Computed values

1. ZrB2 [#191], Au_i migration: RPBE on r²SCAN geometries (remark: not checked against measurements) ΔE (true interstitial − most stable form, on a host atom's site) 4.43 eV
2. reaction [TiO(H2O)5]²⁺ + C6H6O ⇌ [Ti(C6H5O)(OH)(H2O)4]²⁺ + H2O in aqueous solution, ligand, in any protonation state: phenolate: ωB97M-V/SMD//B3LYP-D4 with 12 explicit outer waters plus a DLPNO-CCSD(T) correction found without them (remark: not checked against measurements, and ωB97M-V/SMD's mean absolute error on binding constants is 2.5 log units) log K value for the reaction at 25 °C -1.7
3. the aqueous cleavage of the Si-O bond of Si(OH)2F-OSi(OH)3 (a cluster model of SiO2) by acid hydrolysis with H3O⁺, 2 further explicit waters, etchant at 1 mol/L, associative path: r²SCAN-D4/SMD//B3LYP-D4 (remark: this method missed its lab check; the change with temperature is unreliable; probably too high, as the hydronium must stay beside the bond) log10 of the per-bond transition state theory rate in s⁻¹ at 80 °C in 1 M etchant -0.3, log10 of the per-bond transition state theory rate in s⁻¹ at 160 °C in 1 M etchant 0.2
4. amorphous In-Ga oxide (In:Ga = 1:5), In atom (bonded to 5 O; to 6 O without the defect; 2.19 Å from the defect) at an O vacancy (charge 0; the missing O was bonded to 1 In and 2 Ga; nearest metals Ga at 1.5 Å, Ga at 1.7 Å, In at 2.2 Å, Ga at 3.5 Å and Ga at 3.6 Å): LAK on r²SCAN geometries (remark: such values missed their lab check, which had only other elements; a learned potential made the glass) C_Q(¹¹⁵In) -183 MHz